Task: estimate the DFT-r2SCAN result for Rb8Mo3O12(AsO4) (space group P-1, triclinic).
Answer: volumetric mass density 3.84 g/cm3, formation energy with respect to competing phases 37 meV atom⁻¹ and E_coh per atom 4.63 eV/atom